Calculated properties

With PET-OMat-S (machine-learned potential), we obtain for Li2CoCl4 (Cmmm) ([100] axis strained uniaxially by +1.6%) a strain energy per atom of 0.461 meV per atom and a σ (uniaxial, tension positive) of 0.519 GPa. Calculations on In2AlAsSb2 (P3m1) (under biaxial strain of +1% in the (0001) plane) with PBEsol yield a strain energy per atom of 1.929 meV per atom and an average in-plane stress (tensile positive) of 0.995 GPa. Calculations on HfTi3Si8 (Amm2) ([100], [010] shear strain component = +6.75%) with PET-OMAD-S (machine-learned potential) yield a strain energy per atom of 25.63 meV per atom and a shear stress of 8.501 GPa. Calculations on Ba3BPO7 (P63mc) (+1.5% uniaxial strain along [0001], other dimensions held) with r2SCAN yield a strain energy per atom of 1.068 meV per atom and a σ (uniaxial, tension positive) of 1.803 GPa. With rigid-ion Morse (force field), we obtain for Zr3GeO8 (Pmmm) (+1% uniaxial strain along [010]) a strain energy per atom of 1.534 meV per atom and a σ (uniaxial, tension positive) of 4.053 GPa. With PBE, we obtain for body-centered tetragonal indium metal ((001) plane strained biaxially by +3.6%, remaining dimensions unchanged) (remark: doubtful) a strain energy per atom of 15.11 meV per atom. With LDA, we obtain for RbZn4As3 (P4/mmm) (under biaxial strain of -1.5% in the (001) plane) a strain energy per atom of 3.230 meV per atom and an average in-plane stress (tensile positive) of -1.439 GPa. With SevenNet-l3i5 (machine-learned potential), we obtain for SnPbZr2O6 (Pmm2) ([010] axis strained uniaxially by -0.75%) a strain energy per atom of 0.379 meV per atom and a σ (uniaxial, tension positive) of -1.053 GPa. With CHGNet 0.3.0 (machine-learned potential), we obtain for MgMnOS (Cm) (+3.6% [100] uniaxial strain, lateral dimensions fixed) a strain energy per atom of 5.332 meV per atom and a σ (uniaxial, tension positive) of 3.092 GPa. With PET-OMat-S (machine-learned potential), we obtain for FeB-type titanium monoboride (under biaxial strain of +1% in the (001) plane) a strain energy per atom of 3.056 meV per atom and an average in-plane stress (tensile positive) of 4.492 GPa. With PBEsol, we obtain for In3GaO6 (R3) (+0.75% biaxial strain in the (0001) plane) a strain energy per atom of 1.253 meV per atom and an average in-plane stress (tensile positive) of 2.603 GPa. Calculations on Cd2SSe (P-4m2) (+3% biaxial strain in the (001) plane) with RPBE yield a strain energy per atom of 6.576 meV per atom and an average in-plane stress (tensile positive) of 1.246 GPa. Calculations on SiGe2N4 (P21/m) (under biaxial strain of +1.5% in the (001) plane) with r2SCAN yield a strain energy per atom of 6.228 meV per atom and an average in-plane stress (tensile positive) of 5.887 GPa. With PBEsol, we obtain for Rb2NaAgTi2O6 (C2) ([001], [010] shear strain component = +6.75%) a strain energy per atom of 5.180 meV per atom and a shear stress of 1.701 GPa. With GFN1-xTB (tight binding), we obtain for Sn4GeSi7 (Pm) (-1% biaxial strain in the (001) plane) a strain energy per atom of 2.293 meV per atom and an average in-plane stress (tensile positive) of -1.480 GPa. Calculations on SnSi3CGe3 (Cm) (under biaxial strain of -0.75% in the (001) plane) with MACE-MPA-0 (machine-learned potential) yield a strain energy per atom of 0.548 meV per atom and an average in-plane stress (tensile positive) of -0.603 GPa. With GFN1-xTB (tight binding), we obtain for SnSi4C5 (P3m1) ([0001] axis strained uniaxially by -1%) a strain energy per atom of 1.446 meV per atom and a σ (uniaxial, tension positive) of -4.002 GPa. Calculations on CuSn3O4 (P4mm) (under biaxial strain of +4.5% in the (100) plane) with LDA (remark: doubtful) yield a strain energy per atom of 13.94 meV per atom. Calculations on a sheet of Ge2PBr (+2% biaxial strain in its plane) with PET-OMAD-S (machine-learned potential) yield a strain energy per atom of 3.952 meV per atom and an average in-plane stress (tensile positive) of 1.439 N/m. With MACE-MPA-0 (machine-learned potential), we obtain for Zn2SSe (P3m1) ((0001) plane strained biaxially by +2%, remaining dimensions unchanged) a strain energy per atom of 7.779 meV per atom and an average in-plane stress (tensile positive) of 2.700 GPa. Calculations on marcasite-type RuSb2 (Pnnm) (+1.2% biaxial strain in the (001) plane) with PBE yield a strain energy per atom of 5.672 meV per atom and an average in-plane stress (tensile positive) of 3.458 GPa. Calculations on an isolated sheet of WSeTe (under an in-plane biaxial strain of +1%) with PBEsol yield a strain energy per atom of 2.431 meV per atom and an average in-plane stress (tensile positive) of 1.266 N/m. Calculations on AuTe2I (Pmma) (under biaxial strain of +3% in the (010) plane) with r2SCAN yield a strain energy per atom of 9.796 meV per atom and an average in-plane stress (tensile positive) of 1.571 GPa. Calculations on zincblende SiGe ((110) plane strained biaxially by +2.4%, remaining dimensions unchanged) with PBE+rVV10L yield a strain energy per atom of 14.32 meV per atom and an average in-plane stress (tensile positive) of 4.163 GPa. Calculations on titanium orthosilicate (P2) ([100], [001] shear strain component = +3%) with rigid-ion Morse (force field) yield a strain energy per atom of 1.091 meV per atom and a shear stress of 0.780 GPa. With SevenNet-0 (machine-learned potential), we obtain for Sr2HfTiO6 (P4/mmm) ([100] axis strained uniaxially by +1%) a strain energy per atom of 0.977 meV per atom and a σ (uniaxial, tension positive) of 2.346 GPa. With GFN1-xTB (tight binding), we obtain for Ga4PAs2Sb (R3m) ((0001) plane strained biaxially by +3%, remaining dimensions unchanged) a strain energy per atom of 17.78 meV per atom and an average in-plane stress (tensile positive) of 3.561 GPa. Calculations on zincblende cadmium(II) telluride (F-43m) (under biaxial strain of +1% in the (110) plane) with PET-OMAD-S (machine-learned potential) yield a strain energy per atom of 1.430 meV per atom and an average in-plane stress (tensile positive) of 0.668 GPa. Calculations on an isolated sheet of Hf2Zr3S10 (under an in-plane biaxial strain of +2.4%) with PBE yield a strain energy per atom of 12.18 meV per atom and an average in-plane stress (tensile positive) of 1.985 N/m. Calculations on HfZrTi2Si8 (Cm) (under biaxial strain of +1.6% in the (001) plane) with PET-OMAD-S (machine-learned potential) yield a strain energy per atom of 6.694 meV per atom and an average in-plane stress (tensile positive) of 4.410 GPa. Calculations on a sheet of Ga2SeS (-2% biaxial strain in its plane) with PBEsol yield a strain energy per atom of 8.361 meV per atom and an average in-plane stress (tensile positive) of -2.223 N/m. With WC, we obtain for manganese(II) selenide (R-3m) (under biaxial strain of -1% in the (0001) plane) (remark: doubtful: it includes the strain energy of another functional's geometry) a strain energy per atom of -3.150 meV per atom.